## the gas-phase dissociative electron attachment e⁻ + TiCl(OEt) → Ti(OEt) + Cl⁻
PBE0-D3(BJ)//ωB97X-D3(BJ) results
remark: not checked against measurements; a ground state's spin is unsure
reaction threshold energy from thermochemistry at 0 K: 1.70 eV

## gas-phase dissociative electron attachment e⁻ + Cu(acac)(NH3) → Cu(NH3) + acac⁻, acac: acetylacetonato
B2GP-PLYP-D3(BJ)//ωB97X-D3(BJ) results
remark: not checked against measurements
reaction threshold energy from thermochemistry at 0 K: 1.43 eV

## gas-phase ion-pair formation e⁻ + GeH2MeCl → GeHMeCl⁺ + H⁻ + e⁻
B2GP-PLYP-D3(BJ)//ωB97X-D3(BJ) results
remark: not checked against measurements
reaction threshold energy from thermochemistry at 0 K: 10.32 eV

## gas-phase dissociative ionization e⁻ + InCl(NEtMe) → In(NEtMe)⁺ + Cl + 2 e⁻
PBE0-D3(BJ)//ωB97X-D3(BJ) results
remark: not checked against measurements
reaction threshold energy from thermochemistry at 0 K: 9.22 eV

## gas-phase dissociative ionization e⁻ + InH2(OEt) → InH2 + OEt⁺ (rearranged) + 2 e⁻
r2SCAN-D4//ωB97X-D3(BJ) results
remark: not checked against measurements
reaction threshold energy from thermochemistry at 0 K: 9.54 eV

## gas-phase ion-pair formation e⁻ + Mo(OMe)4 → Mo(OMe)3⁺ + OCH3⁻ + e⁻
ωB97M-V//ωB97X-D3(BJ) results
remark: not checked against measurements; a ground state's spin is unsure
reaction threshold energy from thermochemistry at 0 K: 8.10 eV

## H-atom loss on electron ionization of gaseous SnH₃(NH₂) (products: SnH₂(NH₂)⁺ + H + 2 e⁻)
CCSD(T)//ωB97X-D3(BJ) results
remark: not checked against measurements
reaction threshold energy from thermochemistry at 0 K: 10.02 eV

## the gas-phase ion-pair formation e⁻ + (COF)2 → CFCFO⁺ + O⁻ + e⁻, parent molecule: oxalyl fluoride
B2GP-PLYP-D3(BJ)//ωB97X-D3(BJ) results
remark: not checked against measurements
reaction threshold energy from thermochemistry at 0 K: 16.61 eV

## O-atom loss on electron ionization of gaseous AsOF (products: AsF⁺ + O + 2 e⁻)
ωB97M-V//ωB97X-D3(BJ) results
remark: not checked against measurements
reaction threshold energy from thermochemistry at 0 K: 14.70 eV

## the gas-phase ion-pair formation e⁻ + C6H5Cl → Ph⁺ + Cl⁻ + e⁻, parent molecule: chlorobenzene
r2SCAN-D4//ωB97X-D3(BJ) results
remark: not checked against measurements
reaction threshold energy from thermochemistry at 0 K: 8.69 eV

## gas-phase dissociative ionization e⁻ + BMe3(OH2) → BMe2(OH2) + CH3⁺ + 2 e⁻
ωB97M-V//ωB97X-D3(BJ) results
remark: not checked against measurements
reaction threshold energy from thermochemistry at 0 K: 14.08 eV

## O-atom loss on electron ionization of gaseous PO(OH)₂ (products: P(OH)₂⁺ + O + 2 e⁻)
PBE0-D3(BJ)//ωB97X-D3(BJ) results
remark: not checked against measurements
reaction threshold energy from thermochemistry at 0 K: 12.59 eV

## ionizing electron–TiF(NH₃) collision in the gas phase that yields the TiF cation, a neutral NH₃ fragment and 2 free electrons
r2SCAN-D4//ωB97X-D3(BJ) results
remark: not checked against measurements; a ground state's spin is unsure
reaction threshold energy from thermochemistry at 0 K: 8.14 eV

## gas-phase dissociative ionization e⁻ + SiH3CH2SiH2Me → SiH3CHSiH2CH3 + H⁺ + 2 e⁻, parent molecule: 1,3-disilabutane
PBE0-D3(BJ)//ωB97X-D3(BJ) results
remark: not checked against measurements
reaction threshold energy from thermochemistry at 0 K: 17.69 eV

## gas-phase dissociative ionization e⁻ + Ni(EtCp)F → Ni(EtCp) + F⁺ + 2 e⁻
r2SCAN-D4//ωB97X-D3(BJ) results
remark: not checked against measurements
reaction threshold energy from thermochemistry at 0 K: 23.12 eV

## gas-phase dissociative electron attachment e⁻ + tBu-dad → (CH3)3CNCHCHNC(CH2)(CH3)2 + H⁻, parent molecule: 1,4-di-tert-butyl-1,4-diazabutadiene
B2GP-PLYP-D3(BJ)//ωB97X-D3(BJ) results
remark: not checked against measurements
reaction threshold energy from thermochemistry at 0 K: 3.74 eV

## gas-phase dissociative electron attachment e⁻ + BH2(NEtMe) → BH(NEtMe) + H⁻
r2SCAN-D4//ωB97X-D3(BJ) results
remark: not checked against measurements
reaction threshold energy from thermochemistry at 0 K: 3.61 eV

## gas-phase ion-pair formation e⁻ + n-C3F7I → CF2ICF2⁻ (as loosely held pieces) + CF3⁺ + e⁻, parent molecule: heptafluoro-1-iodopropane
ωB97M-V//ωB97X-D3(BJ) results
remark: not checked against measurements
reaction threshold energy from thermochemistry at 0 K: 9.66 eV

## gas-phase dissociative ionization e⁻ + HfF4(SMe2) → HfF3(SMe2) + F⁺ + 2 e⁻
PBE0-D3(BJ)//ωB97X-D3(BJ) results
remark: not checked against measurements
reaction threshold energy from thermochemistry at 0 K: 24.25 eV

## gas-phase ion-pair formation e⁻ + Fe(iPr-amd) → Fe⁻ + iPr-amd⁺ (rearranged) + e⁻, iPr-amd: N,N'-diisopropylacetamidinato
PBE0-D3(BJ)//ωB97X-D3(BJ) results
remark: not checked against measurements; a ground state's spin is unsure
reaction threshold energy from thermochemistry at 0 K: 8.27 eV

## gas-phase ion-pair formation e⁻ + AlMe2(OSiMe3) → AlMe2⁺ + OSiMe3⁻ + e⁻
PBE0-D3(BJ)//ωB97X-D3(BJ) results
remark: not checked against measurements
reaction threshold energy from thermochemistry at 0 K: 9.06 eV

## the gas-phase dissociative ionization e⁻ + CHCl=CHCl → CHCl⁺ + CHCl + 2 e⁻, parent molecule: (Z)-1,2-dichloroethylene
CCSD(T)//ωB97X-D3(BJ) results
remark: a ground state's spin is unsure; spin-contaminated
reaction threshold energy from thermochemistry at 0 K: 15.71 eV

## electron-induced dipolar dissociation of gaseous SiF₃O into F⁻ and SiOF₂⁺
B2GP-PLYP-D3(BJ)//ωB97X-D3(BJ) results
remark: not checked against measurements
reaction threshold energy from thermochemistry at 0 K: 12.41 eV

## gas-phase ion-pair formation e⁻ + SiH2(SMe2) → SiH2⁻ + Me2S⁺ + e⁻
PBE0-D3(BJ)//ωB97X-D3(BJ) results
remark: not checked against measurements
reaction threshold energy from thermochemistry at 0 K: 8.51 eV